We ran optB86b-vdW on K₂CdSnS₃Se (space group Cm, no. 8) (remark: doubtful: it includes the strain energy of another functional's geometry) and found that its energy of formation is -0.89 eV per atom.